Compound & Space group & Method & Remark & Largest atomic moment [μB] & Magnetisation [T] \\
\hline
Fe2Al2Se5 & P-3m1 & r²SCAN+rVV10 & the magnetic order is undecided & 3.37 & 0.00 \\